DFT results

Formula, Symmetry, Case, Method, Remark, Result
ordered Hf₀.₅Zr₀.₅O₂, "Pc, No. 7", "W–Si complex (WHf–SiHf), polar orthorhombic phase, Hf and Zr in alternate (001) planes, charge 0, spin 1, about C1 symmetry, nucleus: O with 1 W at 1.97 Å and 2 Zr at 2.01 to 2.11 Å, 1.97 Å from the atom with the most spin", DD-PBE0 on HSE06 geometries, -, "¹⁷O isotropic hyperfine coupling constant 2.03 MHz; axial component of the ¹⁷O hyperfine tensor, (A∥ − A_iso)/2 -2.83 MHz; oxygen-17 quadrupole coupling constant (QCC) -2.44 MHz; N↑ − N↓ in the atom's Voronoi cell 0.072 electrons"
monoclinic zirconium oxide, -, "Sr–Ge complex (SrZr–GeZr), charge -1, spin 1/2, about C1 symmetry, nucleus: O with 1 Ge at 1.85 Å, 1 O at 2.12 Å, 1 Zr at 2.17 Å and 1 Sr at 2.54 Å, 2.12 Å from the atom with the most spin", HSE06, this charge is never the stable one, "¹⁷O isotropic hyperfine coupling constant -66.5 MHz; axial component of the ¹⁷O hyperfine tensor, (A∥ − A_iso)/2 -77.8 MHz; oxygen-17 quadrupole coupling constant (QCC) 7.95 MHz; EFG asymmetry (Vxx − Vyy)/Vzz 0.49; N↑ − N↓ in the atom's Voronoi cell 0.479 electrons; s-projected spin magnetization within the atom's PAW sphere 0.011 electrons"
sapphire (aluminium oxide), -, "Zr–Ca complex (ZrAl–CaAl), charge -1, spin 1/2, about C3 symmetry, nucleus: O with 3 Al at 1.82 to 1.97 Å and 1 Zr at 2.08 Å, 2.08 Å from the atom with the most spin, mean of 3 alike", DD-PBE0 on HSE06 geometries, -, "¹⁷O isotropic hyperfine coupling constant 0.56 MHz; axial component of the ¹⁷O hyperfine tensor, (A∥ − A_iso)/2 -2.91 MHz; N↑ − N↓ in the atom's Voronoi cell 0.037 electrons"
baddeleyite-type hafnium dioxide, -, "Cu–N complex (Cuᵢ–N(O)), charge +1, spin 1/2, on the O site with 3 Hf at a mean 2.08 Å, about C1 symmetry, nucleus: O with 1 Cu at 1.95 Å and 3 Hf at 2.15 to 2.19 Å, 1.95 Å from the atom with the most spin, mean of 2 alike", HSE06, -, "¹⁷O isotropic hyperfine coupling constant -48.7 MHz; axial component of the ¹⁷O hyperfine tensor, (A∥ − A_iso)/2 -17.6 MHz; oxygen-17 quadrupole coupling constant (QCC) -3.02 MHz; EFG asymmetry (Vxx − Vyy)/Vzz 0.86; N↑ − N↓ in the atom's Voronoi cell 0.098 electrons; s-projected spin magnetization within the atom's PAW sphere 0.006 electrons"